Computed values

We ran HISS on tetragonal AgAuIn (I4mm, No. 107) and found that its theoretical electronic band gap is 0.00 eV.
When a tetragonal AgAlMg6(100) slab (I4/mmm, No. 139) (4.5 Å film) is calculated with HSE06, the theoretical electronic band gap is 0.00 eV.
We ran HSE06 on CsRbTlBi (Imm2) and found that its theoretical electronic band gap is 0.19 eV.
We ran HSEsol on a monoclinic Hf2Mo3Si4(010) slab (P2_1/c, No. 14) (13.4 Å film) and found that its theoretical electronic band gap is 0.00 eV.
Experiment gives Bi2Se3 (tetradymite, R-3m) a band gap of 0.27 eV (298 K). When monoclinic dibismuth triselenide (Bi2Se3) (P2_1/m, No. 11) is calculated with r²SCAN+rVV10, the theoretical electronic band gap is 1.28 eV.
Experimentally, Co3B (Pnma) has a band gap of 0 eV (a metal, no gap). We ran HISS on tetragonal tricobalt boride (Co3B) (I-42m, No. 121) and found that its theoretical electronic band gap is 0.00 eV.
When tetragonal Al4InPSb4 (I-4, No. 82) is calculated with MGGAC, the theoretical electronic band gap is 1.93 eV.
When a thin (100)-oriented layer of AuCu2Zn (about 8 Å thick, with Hg for the outermost Au) is calculated with HSE06, the theoretical electronic band gap is 0.00 eV.